First-principles data

- Sc₆Mg₃O (space group R-3m): DFT-r2SCAN calculated band gap 0.00 eV
- TiCo₅ (space group Cmmm): DFT-r2SCAN net moment 1.15 μB per atom
- PbNiO₃ (space group R3c): DFT-r2SCAN shear modulus 67 GPa, Young's modulus 174 GPa
- Zr2NiP (space group P21/m): DFT-r2SCAN width of the hyperbolic range of photon energy 0.00 eV, chroma C* 5, lightness L* 71, redness a* 4, yellowness b* -2, least plasma energy over polarisations 2.02 eV
- TaFeGe (space group Pnma): DFT-r2SCAN volume 14.5 Å³ per atom
- HoBi(AsO₄)₂ (space group I-4m2), (1 0 0) facet: DFT-r2SCAN surface energy 0.56 J/m²
- LiGaSe₂ (space group Pna2₁): Boltzmann equation in r²SCAN+rVV10 share of the lattice thermal conductivity that is tunnelling between modes at 300 K by the Boltzmann equation in r2SCAN 1.30 %, ratio of the best direction's lattice thermal conductivity to the worst's at 300 K by the Boltzmann equation in r2SCAN 1.19, lattice thermal conductivity in its worst direction at 300 K by the Boltzmann equation in r2SCAN 6.88 W/(m K), mean width of the phonons, as a share of their frequency, at 300 K by the Boltzmann equation in r2SCAN 0.99 %, mean lattice thermal conductivity at 300 K by the Boltzmann equation in r2SCAN 7.45 W/(m K)
- PtGeSe (space group Pca21): DFT-r2SCAN shear modulus 77 GPa, Young's modulus 194 GPa